{"compound": "antiperovskite Sc3InN(111)", "space_group": "Pm-3m", "method": "r2SCAN meta-GGA", "vacuum work function [eV]": 4.23}
{"compound": "Y5Ge3(10-11)", "space_group": "P63/mcm", "method": "r2SCAN meta-GGA", "vacuum work function [eV]": 3.09}
{"compound": "NbMn2 Laves phase(10-10)", "method": "r2SCAN meta-GGA", "vacuum work function [eV]": 4.02}
{"compound": "Ta2CrB2(100)", "space_group": "P4/mbm", "system": "no spin", "method": "DFT (PBEsol)", "vacuum work function [eV]": 4.18}
{"compound": "FeGaGe", "space_group": "Fddd", "system": "(001) surface", "method": "r2SCAN meta-GGA", "vacuum work function [eV]": 4.67}
{"compound": "Ti2CrRh(211)", "space_group": "Fm-3m", "method": "r2SCAN meta-GGA", "vacuum work function [eV]": 3.81}
{"compound": "ScTi4N5", "space_group": "Immm", "system": "(105) surface", "method": "r2SCAN meta-GGA", "vacuum work function [eV]": 2.51}
{"compound": "Rb2Au5In3(001)", "space_group": "C2/m", "method": "r2SCAN meta-GGA", "vacuum work function [eV]": 2.28}
{"compound": "BaCd4Ge3(112)", "space_group": "P4/mmm", "method": "r2SCAN meta-GGA", "vacuum work function [eV]": 3.88}
{"compound": "RhGe", "space_group": "Pnma", "system": "(011) surface", "method": "r2SCAN meta-GGA", "vacuum work function [eV]": 4.57}
{"compound": "Zr5Sn3Si(11-20)", "space_group": "P63/mcm", "method": "r2SCAN meta-GGA", "vacuum work function [eV]": 4.04}
{"compound": "Heusler Co2MnSb(311)", "space_group": "Fm-3m", "method": "r2SCAN meta-GGA", "vacuum work function [eV]": 4.17}
{"compound": "YPtSb (yttrium platinum antimonide)", "space_group": "F-43m", "system": "(100) surface", "method": "DFT (PBEsol)", "vacuum work function [eV]": 3.74}
{"compound": "B2 AuZn(111)", "method": "r2SCAN meta-GGA", "vacuum work function [eV]": 4.59}
{"compound": "Mn2CoB2(041)", "space_group": "Cmmm", "method": "r2SCAN meta-GGA", "vacuum work function [eV]": 4.53}
{"compound": "ScRh2Si2(001)", "space_group": "I4/mmm", "method": "r2SCAN meta-GGA", "vacuum work function [eV]": 3.31}
{"compound": "RhCu8", "space_group": "I4/mmm", "system": "(301) surface", "method": "r2SCAN meta-GGA", "vacuum work function [eV]": 4.87}
{"compound": "Hf5Co", "space_group": "Cmcm", "system": "(010) surface, no spin", "method": "r2SCAN meta-GGA", "vacuum work function [eV]": 3.61}
{"compound": "MnGaGe(100)", "space_group": "P4/nmm", "method": "r2SCAN meta-GGA", "vacuum work function [eV]": 4.21}
{"compound": "V5Co(131)", "space_group": "Cmmm", "method": "r2SCAN meta-GGA", "vacuum work function [eV]": 4.54}
{"compound": "Ag2Au2In(100)", "space_group": "C2/m", "method": "r2SCAN meta-GGA", "vacuum work function [eV]": 4.17}
{"compound": "GdCoAl4", "space_group": "Cmcm", "system": "(150) surface", "method": "r2SCAN meta-GGA", "vacuum work function [eV]": 3.91}
{"compound": "MnBe3(111)", "space_group": "P4/mmm", "method": "r2SCAN meta-GGA", "vacuum work function [eV]": 4.94}
{"compound": "Hf2TiN2", "space_group": "C2/m", "system": "(101) surface", "method": "r2SCAN meta-GGA", "vacuum work function [eV]": 2.62}
{"compound": "ThCo2Ni3(221)", "space_group": "Cmmm", "method": "r2SCAN meta-GGA", "vacuum work function [eV]": 3.86}
{"compound": "TiV5(10-1)", "space_group": "P-1", "method": "r2SCAN meta-GGA", "vacuum work function [eV]": 3.78}
{"compound": "Cu3Au-type TaIr3(111)", "method": "r2SCAN meta-GGA", "vacuum work function [eV]": 5.34}
{"compound": "TaNiPt2(100)", "space_group": "Pmmn", "system": "no spin", "method": "r2SCAN meta-GGA", "vacuum work function [eV]": 4.99}
{"compound": "MnCuAl2(102)", "space_group": "P4/mmm", "method": "r2SCAN meta-GGA", "vacuum work function [eV]": 4.60}
{"compound": "Hf2Zr6Pd3Ag(001)", "space_group": "P4/mmm", "method": "r2SCAN meta-GGA", "vacuum work function [eV]": 4.10}
{"compound": "HfTa2B4(107)", "space_group": "Immm", "method": "r2SCAN meta-GGA", "vacuum work function [eV]": 4.57}
{"compound": "WFe2(105)", "space_group": "I4/mmm", "method": "r2SCAN meta-GGA", "vacuum work function [eV]": 4.36}